How well do first-principles methods describe Li2SnF6 (P-31m)?

Lattice constant c
- calculated, r2SCAN: 4.554 Å
- calculated, PBEsol: 4.564 Å
- calculated, HSE06: 4.582 Å
- calculated, PBE: 4.631 Å
- measured: 4.56 Å (α, Li2ZrF6 type, low-temperature phase)
- measured: 4.55 Å (α, Li2ZrF6 type, prepared at high pressure)

Lattice constant a
- calculated, PBE: 5.045 Å
- calculated, r2SCAN: 4.924 Å
- calculated, HSE06: 4.963 Å
- calculated, PBEsol: 4.954 Å
- measured: 4.95 Å (α, Li2ZrF6 type, low-temperature phase)